Simulation summary

Crystal & Space group & Case & Theory & Workfunction [eV] \\
\hline
RuTaTi$_4$(010) surface & C2/m, no. 12 & d$_{slab}$ = 4.5 Å & DFT (r2SCAN) & 4.26 \\